Computed values

Within DD-PBE0 on HSE06 geometries, the complex formed by a fluorine-for-oxygen substitution and a tin-for-silicon substitution in alpha-quartz silicon(IV) oxide (q = 0, S = 1/2, approximately C1 symmetry) is found to have a sum of F atomic spin populations of 0.00 electrons, a sum of O atomic spin populations of 0.47 electrons, a sum of Si atomic spin populations of 0.01 electrons and a sum of Sn atomic spin populations of 0.52 electrons.
an unsupported 8-cation-layer slab model of the (110) surface of cubic fluorite CeO2 (Fm-3m) (2 H2O adsorbed on each surface per 42 Å² cell) was studied in r2SCAN on r2SCAN+rVV10 geometries (remark: the same calculation in r2SCAN+rVV10 missed its lab check), where its E_surf (mean of both faces, relative to the crystal and free H2O at 0 K) equals 0.40 J m⁻² and its reaction energy per H2O taken up by the bare film (negative if exothermic) equals -1.061 eV.
Within r2SCAN, S substituting for Co at the coincidence interface of Si-terminated CoSi2(111) with bcc Ta(110) (substituting on the most open Co site, one solute atom per 1.22 nm², matched at 5:8 surface cells, rotated by 24.7°, Ta strained by 0.5% and -1.5%) (remark: not checked against measurements; an idealized interface, with no sites tried inside the Ta; the solute relaxes over 1 Å off that site) is found to have an E_seg vs. substitutional solute in bulk CoSi2 (E_seg < 0: segregation favored) of -0.29 eV.
A surface Zn atom (bonded to 3 O, and to N of the adsorbate; 1.5 Å below the adsorbate-free surface's top heavy atom) beside intact adsorbed Zr(NMe2)4 on bare a-InGaZnO4 surface (adsorbed at an areal density of 0.86/nm²) was studied in PBEsol ΔSCF on r2SCAN+rVV10 geometries (remark: its lab check passed, but had no case like this; one small patch, and a learned potential made the glass; partly dissociated, with a bond stretched by over 18%; its calibration, in a metal, may not carry over), where its Zn 2p3/2 core ionization energy (relative to the vacuum level of the surface with no adsorbate, calibrated using one experimental peak) equals 1027.28 eV.
the gas-phase reaction CH3CH2SH + cyclo[OSiH2OSiH2OSiH2] → CH3CH2SSiH2OSiH2OSiH2OH (second reactant: a molecular model of a siloxane ring of three Si; surface modeled: silica) was studied in ωB97X-D3(BJ), where its ΔS_rxn at 298 K and 1 bar equals -149.3 J/(mol K) and its zero-point energy correction to the reaction enthalpy equals 7.9 kJ/mol.
Within HSE06, the Σ43 (335)[1-10] symmetric tilt grain boundary in diamond-cubic Ge (remark: not checked against measurements; may depend on the cell's size) is found to have a separation energy of 1.97 J m⁻².
Within r2SCAN, wurtzite GaN co-doped with Be on 2.08% of cation sites and O on 2.08% of anion sites (0 GPa, Ga47BeN47O quasirandom supercell, single configuration, one polar domain) (remark: the same calculation in r2SCAN+rVV10 missed its lab check) is found to have a piezoelectric coefficient d33 of 2.5 pm/V, a piezoelectric coefficient d31 of -1.2 pm/V, a piezoelectric coefficient d15 of -2.6 pm/V and a d33,f (clamped film, along c) of 1.90 pm/V.
the homogeneous gas reaction in which Ni(CO)3 oxidatively adds SiH2Cl2 to afford Ni(SiH2Cl)Cl(CO)3 was studied in transition-state theory with Eckart tunneling on r2SCAN-D4//ωB97X-D3(BJ) (remark: the same calculation in ωB97M-V missed its lab check on rates; may be far slower at low pressure), where its log₁₀ of the second-order rate constant (cm³ molecule⁻¹ s⁻¹) in the infinite-pressure limit at 100 °C equals -28.3, its log₁₀ of the second-order rate constant (cm³ molecule⁻¹ s⁻¹) in the infinite-pressure limit at 200 °C equals -25.5, its log₁₀ of the second-order rate constant (cm³ molecule⁻¹ s⁻¹) in the infinite-pressure limit at 300 °C equals -23.6 and its log₁₀ of the second-order rate constant (cm³ molecule⁻¹ s⁻¹) in the infinite-pressure limit at 400 °C equals -22.3.
Sn on N's site at the inversion domain boundary of the type IDB* on (10-10) in InN (P63mc) (charge -1) was studied in HSE06 on r2SCAN geometries (remark: not checked against measurements), where its segregation energy at the site closest to the fault plane (negative = bound) equals 0.192 eV and its minimum segregation energy among sites near the fault, negative if attractive equals 0.010 eV.
An O atom (bonded to 3 In and 1 Ga; 3.15 Å from the defect) at an O vacancy (charge +2; the missing O was bonded to 1 In and 2 Ga; nearest metals Ga at 2.3 Å, Ga at 2.4 Å, In at 2.4 Å, Ga at 3.1 Å and Ga at 3.1 Å) in amorphous In-Ga-O with In:Ga = 2:1 was studied in r2SCAN (remark: such values missed their lab check; a learned potential made the glass; the structure isn't a minimum in HSE06; includes a lasting rearrangement of the glass), where its nuclear quadrupole coupling constant C_Q of ¹⁷O equals 2.24 MHz and its electric field gradient asymmetry parameter equals 0.80.
Within PBE0-D3(BJ)//ωB97X-D3(BJ), the gas-phase dissociative ionization e⁻ + AlH2Cl → AlHCl⁺ + H + 2 e⁻ (remark: not checked against measurements) is found to have a thermodynamic threshold (T = 0 K) of 10.89 eV.
Within scalar-relativistic ωB97M-V, the Sc + Y system (two neutral atoms in free space) (lowest state identified, atoms colliding head-on, vs. initial relative kinetic energy) (remark: not checked against measurements) is found to have a minimum internuclear distance at a collision energy of 1 eV of 2.054 Å, a minimum internuclear distance at a collision energy of 3 eV of 1.856 Å, a minimum internuclear distance at a collision energy of 10 eV of 1.619 Å, a minimum internuclear distance at a collision energy of 30 eV of 1.358 Å, a minimum internuclear distance at a collision energy of 100 eV of 1.064 Å and a minimum internuclear distance at a collision energy of 300 eV of 0.814 Å.
Within ωB97M-V//r2SCAN+rVV10 with a CCSD(T) cluster correction, the etch step (*Ge)2Ge(OH)2 + H2O(g) → (*Ge)Ge(OH)3 + *GeH (H2O breaking the Ge-Ge back bond; once the site has reacted with 1 H2O) on Si0.5Ge0.5(100)-(2×1) with one H per dimer atom (1.22 nm² slab cell) (remark: r2SCAN+rVV10 missed its lab check on barriers; one random arrangement of the alloy) is found to have an intrinsic barrier from the adsorbed state of 1.79 eV, an apparent activation barrier relative to the separated reactants of 1.32 eV and an Eb,rev of 1.15 eV.
Tungsten at a substitutional site in diamond (carbon) (neutral defect with 2 unpaired electrons) was studied in PBEsol (remark: from a small supercell, whose images affect the defect strongly), where its W self-force constant (same in all directions) equals 48.7 eV/Å².
gaseous Sn(OH)4 (name: tetrahydroxotin) was studied in ωB97M-V without VV10//ωB97X-D3(BJ) (remark: not checked against measurements), where its average static electronic dipole polarizability equals 7.85 Å^3.
Within RPBE, the B20 CoSi(001) / 4 atomic planes of rock-salt TiN(001) / B20 CoSi(001) junction (written from the bottom layer up, lattice-matched with 1:2:1 surface cells, strains up to 2.4%, close-packed rows misoriented by 23° at the lower interface and 23° at the upper) (remark: the same calculation in r2SCAN missed its lab check; an idealized interface) is found to have an adhesion work between TiN and the top CoSi of 1.56 J m⁻².
the elementary step Sc(C2H4)Br2* → ScBr2* + C2H4* on Al3Sc(111) with mixed Al/Sc termination was studied in RPBE//rev-vdW-DF2 (remark: this method puts whole depositions too far uphill), where its reaction energy at infinite separation of the adsorbed species equals 0.01 eV.
Within PBEsol ΔSCF on r2SCAN+rVV10 geometries, a Cl atom (in Cl4W; bonded to W) of the adsorbed product of the step WCl5 → WCl4* + Cl* on clean Ru(0001) surface (adsorbed at an areal density of 0.99/nm²) (remark: not checked against measurements; the product may have lower forms) is found to have a BE(Cl 2p3/2) + Φ(adsorbate-free surface) − BE(Cl 2p3/2, Cl bonded to H in HCl gas) of -4.01 eV.
Within r2SCAN ΔSCF on r2SCAN+rVV10 geometries, an O atom (in C8H10O2Ru; bonded to C, and to Mo of the surface) of reacted tricarbonyl(2,3-dimethylbutadiene)ruthenium (split into C8H10O2Ru (on Mo) and CO (on Mo)) on bare Mo(110) (coverage 0.89 per nm²) (remark: its lab check passed, but had no case like this; other products may be lower) is found to have an O 1s binding energy (referenced to the Fermi level, calibrated to one measured line) of 530.74 eV.
Within CCSD(T)//ωB97X-D3(BJ), the electron-attachment-induced fragmentation of vapor-phase AsClBr2 into AsBr2⁻ and neutral Cl (remark: not checked against measurements; a ground state's spin is unsure) is found to have a thermodynamic threshold (T = 0 K) of 1.11 eV.
Within LAK ΔSCF on r2SCAN geometries, a Ga atom (neighbours O at 1.82, 1.84 and 1.96 Å; H at 1.59 Å; nearest metal In at 3.20 Å; 1.59 Å from the defect) at an O vacancy holding two H (charge +2; as one H on metal and a hydroxyl; the missing O was bonded to 2 In and 2 Ga; nearest metals Ga at 1.8 Å, Ga at 2.2 Å, In at 2.4 Å, In at 2.5 Å and Zn at 3.5 Å) in amorphous indium gallium zinc oxide with an atomic ratio of In:Ga:Zn = 4:2:3 (remark: not checked against measurements; a learned potential made the glass; without the cell's charged background, about 0.2 eV higher per unit of positive charge) is found to have a XPS chemical shift ΔEb of the Ga 2p level relative to its mean in the defect-free film of 0.62 eV.
Within optB88-vdW//rev-vdW-DF2, the reaction Al(C2H5)(Cp)* → Al(Cp)* + C2H5* on Al/Ni-terminated NiAl(110) (remark: this method puts whole depositions too far uphill) is found to have a reaction energy at infinite separation of the adsorbed species of -0.02 eV.
Within HSE06 on r2SCAN geometries, an O atom (neighbours Ga at 1.87 Å (which has 3 O), Ga at 1.90 Å (5 O), Zn at 1.99 Å (5 O), Zn at 2.44 Å (4 O); 2.66 Å from the defect) at an O vacancy (charge +1; the missing O was bonded to 1 Ga and 2 Zn; nearest metals Ga at 1.5 Å, Zn at 2.1 Å, Zn at 2.2 Å, Ga at 2.9 Å and Ga at 3.2 Å) in amorphous Ga-Zn-O with Ga:Zn = 1:1 (remark: a learned potential made the glass; this form is never the stable one in HSE06) is found to have a local s spin magnetization inside the PAW sphere of 0.010 electrons and an α minus β p-electron population in the atom's PAW sphere of 0.089 electrons.
The W_Cu–S_Cu defect pair in cubic copper (Cu) (Fm-3m, #225) (108 atoms in the defect-free supercell) was studied in RPBE on rescaled r2SCAN geometries (remark: the same calculation in r2SCAN missed its lab check on indium's pairs in Cu and Ag; the interaction reaches far, so further shells and periodic images may matter), where its E_bind for the most energetically favourable geometry found (positive if bound) equals 0.263 eV.